First-principles data

DD-PBE0 on HSE06 geometries gives the N_{O}–Mg_{Al} center in alpha-Al₂O₃ [R-3c, rhombohedral] (charge +1, spin 1/2, about C1 symmetry, nucleus: Mg with 5 O at 1.85 to 2.22 Å and 1 N at 2.15 Å, part of the defect, 2.15 Å from the atom with the most spin) (remark: the isotropic part lacks core polarization) an isotropic hyperfine constant a(²⁵Mg) of 2.78 MHz and a ²⁵Mg axial hyperfine parameter b (A∥ = a + 2b) of -0.50 MHz.

DD-PBE0 on r2SCAN geometries predicts that Y interstitial in hydrogenated amorphous silicon (a-Si:H, 10 at.% H) (total cell charge 0, mean over cells of the lowest-energy site) (remark: not checked against measurements; a learned potential made the glass; charge or spin leaves the guest in some cells; an electronic state is unsure; the glass settled further in some cells) has a solution energy relative to a free yttrium atom of -5.03 eV.

r²SCAN predicts that an ordered alloy with Cu on 1 of 8 Ti sites in TiN [Fm-3m] (neutral Ti7CuN8 cell of symmetry R3m, in tension along [100], other stresses relaxed) (remark: the cell distorts with no load, and only one orientation of that was followed) has a transverse strain along [011] at 9.4% tensile strain of -1.9 % and a transverse strain along [011] at 10% tensile strain of -2.0 %.

r²SCAN predicts that K migration by the vacancy mechanism in TiAl3 [I4/mmm] (on Al's site, paired with a vacancy of Al) has a magnetic moment of the potassium atom in the minimum-energy configuration of 0 μ_B, a relaxation volume in the lowest-energy state of 10.7 Å³, a closest K-Ti contact in the lowest-energy structure of 2.64 Å and a closest K-Al contact in the lowest-energy structure of 2.88 Å.

harmonic transition-state theory on optB88-vdW//rev-vdW-DF2 gives the reaction Ir(C2H4)2(acac)* → Ir(C2H4)2* + acac* on Ir(111) precovered with 7.4 O per nm² (1.61 nm² cell, acac: acetylacetonate) (remark: the same calculation in rev-vdW-DF2 missed its lab check on clean surfaces' barriers; may be too fast, as any rise to the separated fragments isn't counted) a base-10 logarithm of the forward reaction rate constant in s⁻¹ at 200 °C of 5.6, a base-10 logarithm of the forward reaction rate constant in s⁻¹ at 300 °C of 7.4, a base-10 logarithm of the forward reaction rate constant in s⁻¹ at 400 °C of 8.6 and a common logarithm of the reaction probability per surface collision from the gas phase at 300 °C, layer blocking not included of -0.2.

ωB97X-D3(BJ) gives the gas-phase formation of Co(SiCl₃)(CO)₃ and CH₃CHCH₂ from Co(CH₂CHCH₂)(CO)₃ and SiHCl₃ by silylation a r(Co–C) of the reacting bond in the first reactant of 1.99 Å, a first-reactant Mayer bond order for the Co–C bond that undergoes reaction of 1.93, a Hirshfeld charge of Co in the first reactant of -0.02 e, a length of the reacting H–Si bond in the second reactant of 1.47 Å and a Mayer bond order of the reacting H-Si bond in the second reactant of 0.94.

PBEsol on r2SCAN geometries predicts that vacancy-assisted Sc migration in RuTi [Pm-3m, cubic] (from substitutional Sc on the Ru sublattice plus an Ru vacancy, the most stable pair having Sc on an Ti site) (remark: not checked against measurements; a structure wasn't relaxed in its final electronic state; may not be converged with the cell's size; the host rearranges differently round the pair and the lone vacancy) has a solute–vacancy binding energy (positive = attractive) of 0.49 eV.

r²SCAN gives Cᵢ in baddeleyite (ZrO₂) (total magnetic moment 1 μB for q = +3 and 0 μB for q = +2, metastable configuration at q = +3) (remark: one charge is never the lowest (negative U)) a ΔQ in the one-dimensional configuration coordinate diagram (+3/+2) of 2.14 amu^½ Å and a ΔR_max between charge states +3 and +2 of 0.17 Å.